Calculated properties

Compound  Method  Initial-state Bi-N bond length for the ligand that is lost [Å]  Total Mayer-Wiberg bond order to the leaving ligand  Relaxed force constant of the cleaved bond, before cleavage [N/m]  q_Bader(leaving ligand) in the reactant [e]  Unrelaxed electronic dissociation energy [kJ mol⁻¹]
gas-phase reaction BiH2(NHMe) → BiH2 + NHMe  PBE0-D3(BJ)  2.137  0.89  215  -0.45  207
the gas-phase reaction Bi(NEtMe)3 → Bi(NEtMe)2 + NEtMe  PBE0-D3(BJ)  2.137  0.81  207  -0.50  212
gas-phase reaction BiH2(NHtBu) → BiH2 + NHtBu  PBE0-D3(BJ)  2.140  0.89  207  -0.45  209
gas-phase reaction BiCl2(NEtMe) → BiCl2 + NEtMe  PBE0-D3(BJ)  2.110  0.90  226  -0.40  212
gas-phase reaction Bi(NiPr2)3 → Bi(NiPr2)2 + NiPr2  PBE0-D3(BJ)  2.154  0.81  205  -0.50  208